Task: estimate the an independent-particle absorption spectrum (r2SCAN, shifted to HSE06's gap) result for orthorhombic Rb₂CdO₂ in Pbcn.
Answer: electronic contribution to the relative permittivity at the independent-particle level 3.38, Δn(ω→0) in the IPA 0.111, static refractive index in the independent-particle approximation 1.84, spread in the absorption edge across light polarizations 0.47 eV and calculated offset of the absorption edge above E_g 0.11 eV

Task: estimate the r2SCAN+D4 result for zinc-blende GaP in F-43m.
Answer: m_e* 0.34 m0
Experimentally, it has an electron mass of 0.25 m_e (n-type, cyclotron mass, B along [100], pulsed-field cyclotron resonance).

Q: What does HSE06 give for rhombohedral CsLiSn₂O₃ in R3̄c?
A: The calculated energy gap is 2.41 eV.

Q: What does LDA give for orthorhombic CaGe₃ in Cmcm?
A: The density ρ is 5.22 g/cc and the DOS at the Fermi level is 0.37 per eV per atom.

Task: estimate the the learned potential PET-MAD (on structures that it relaxed and DFT didn't) result for monoclinic NH₄Na₂I₃ in Cm (ion: Na, by: vacancy).
Answer: vacancy-mediated Na migration barrier (MLIP) 0.36 eV and ML-potential V_Na diffusion barrier E_mig for transport in all three directions 0.76 eV

Task: estimate the HSE06 result for RbTl2BSe3 in P213.
Answer: calculated lowest direct bandgap 2.45 eV and calculated E_g (with SOC) 2.04 eV

Q: What does r2SCAN give for LuPaPt4 in I4mm?
A: The density ρ is 17.19 g/cc, the decomposition energy ΔE_d (compound minus competing phases) is -12 meV/atom, the cohesion energy is 6.79 eV atom⁻¹ and the DOS at the Fermi level is 0.39 per eV per atom.

Task: estimate the DD-r2SCANH with spin-orbit coupling result for trigonal cesium hexabromotellurate (Cs₂TeBr₆) in P3̄m1.
Answer: DD-r²SCANH E_g(min. direct) − E_g(fundamental) 0.30 eV